Q: What does HSE06 give for the Ge–N complex (Ge_Ga–N_O) in beta-Ga2O3 in C2/m (charge: +1 e, spin: 1/2, sites: Ga (CN = 4, mean d(Ga–O) = 1.84 Å) and O (CN = 3, mean d(O–Ga) = 1.87 Å), approx. symmetry: C1)?
A: The N↑ − N↓ summed over all Ga atoms is -0.01 electrons, the N↑ − N↓ summed over all Ge atoms is 0.00 electrons, the N↑ − N↓ summed over all N atoms is 0.87 electrons and the N↑ − N↓ summed over all O atoms is 0.15 electrons.